DFT results

Crystal  Symmetry  Case  Method  Average volume per atom [Å³/atom]
ordered Hf<sub>0.5</sub>Zr<sub>0.5</sub>O<sub>2</sub>  P-4m2, no. 115  +1.2% biaxial strain parallel to (001)  GGA-PBEsol  11.2
Ga<sub>2</sub>Zn<sub>2</sub>S<sub>5</sub>  P6<sub>3</sub>/mmc, no. 194  -  r²SCAN+rVV10  19.3